Within revTPSS, Y2AlGaN4 (space group R3m) is found to have a theoretical band gap of 0.56 eV.

sodium hexafluorophosphate (space group Fm-3m) was studied in GLLB-SC, where its average electron effective mass equals 0.86 m₀.